## spinel Mn ferrite
r²SCAN+U+rVV10 results
shear modulus: 64 GPa
Young's modulus: 171 GPa

## tetragonal praseodymium orthovanadate (space group I41/amd)
r²SCAN+rVV10 results
shear modulus: 39 GPa
Young's modulus: 108 GPa

## monoclinic thorium titanate (space group C2/c)
r²SCAN results
shear modulus: 73 GPa
Young's modulus: 193 GPa

## Pd2Zn5 (space group C2/c)
r²SCAN results
shear modulus: 42 GPa
Young's modulus: 112 GPa

## triclinic LiTeBr4 (space group P-1)
r²SCAN+rVV10 results
shear modulus: 7 GPa
Young's modulus: 17 GPa

## monoclinic IrRh24Co23As24 (space group Pm)
r²SCAN results
shear modulus: 60 GPa
Young's modulus: 164 GPa

## trigonal SrSiTeO6 (space group P312)
r²SCAN results
shear modulus: 64 GPa
Young's modulus: 163 GPa

## cubic Pd3Ba4 (space group I-43d)
r²SCAN results
shear modulus: 11 GPa
Young's modulus: 30 GPa

## orthorhombic SnNi31Mo16 (space group Fmm2)
r²SCAN results
shear modulus: 95 GPa
Young's modulus: 252 GPa

## cubic SnIrMg (space group F-43m)
r²SCAN results
shear modulus: 38 GPa
Young's modulus: 102 GPa

## Cu2GeTeSe2 (space group Imm2)
r²SCAN+rVV10 results
shear modulus: 29 GPa
Young's modulus: 76 GPa

## tetragonal Ti2PbBaO6 (space group I4mm)
r²SCAN results
shear modulus: 56 GPa
Young's modulus: 140 GPa

## ScTeSe (space group P-1)
r²SCAN+rVV10 results
shear modulus: 27 GPa
Young's modulus: 70 GPa

## tetragonal ZrBa3O5 (space group I4/mcm)
r²SCAN+rVV10 results
shear modulus: 35 GPa
Young's modulus: 90 GPa

## cubic calcium orthogermanate (space group Fd-3m)
r²SCAN results
shear modulus: 71 GPa
Young's modulus: 183 GPa

## Ta16AlC8As7 (space group P-6m2)
r²SCAN results
shear modulus: 135 GPa
Young's modulus: 337 GPa

## monoclinic yttrium oxyhydroxide
r²SCAN results
shear modulus: 60 GPa
Young's modulus: 154 GPa

## CdBeSe2 (space group I-42d)
r²SCAN results
shear modulus: 30 GPa
Young's modulus: 77 GPa

## cubic Al16Rh7Zr6 (space group Fm-3m)
r²SCAN results
shear modulus: 82 GPa
Young's modulus: 208 GPa

## tetragonal HgTl2SiTe4 (space group I-42m)
r²SCAN+rVV10 results
shear modulus: 13 GPa
Young's modulus: 33 GPa

## Fe8Al2Si (space group C2/m)
GGA-PBEsol results
shear modulus: 100 GPa
Young's modulus: 258 GPa

## monoclinic Ni2Ge3O8 (space group C2/m)
r²SCAN results
shear modulus: 80 GPa
Young's modulus: 207 GPa

## Ti3ON (space group Imm2)
r²SCAN results
shear modulus: 91 GPa
Young's modulus: 238 GPa

## orthorhombic TiSc3N4 (space group Cmmm)
r²SCAN results
shear modulus: 183 GPa
Young's modulus: 436 GPa

## tetragonal VTi4C5 (space group I4/mmm)
r²SCAN results
shear modulus: 204 GPa
Young's modulus: 490 GPa

## orthorhombic Zn3Y2 (space group Cmcm)
r²SCAN+rVV10 results
shear modulus: 40 GPa
Young's modulus: 100 GPa

## tetragonal CuPtZr4 (space group I422)
GGA-PBEsol results
shear modulus: 32 GPa
Young's modulus: 89 GPa

## L12 Rh3Nb
r²SCAN results
shear modulus: 159 GPa
Young's modulus: 400 GPa

## FeCo4Ni4 (space group I4/mmm)
r²SCAN results
shear modulus: 105 GPa
Young's modulus: 270 GPa

## C2N2 (space group Pbca)
r²SCAN results
shear modulus: 3 GPa
Young's modulus: 7 GPa

## K2TeS3 (space group Pnma)
r²SCAN+rVV10 results
shear modulus: 12 GPa
Young's modulus: 31 GPa

## monoclinic Mo2Ti2C3 (space group C2/m)
r²SCAN results
shear modulus: 157 GPa
Young's modulus: 385 GPa